PBE+D3(BJ) gives trigonal Ba1 Cd2 P2 (space group P-3m1) (at a pressure of 6 GPa) a hole effective mass (harmonic mean over directions) of 0.190 mₑ.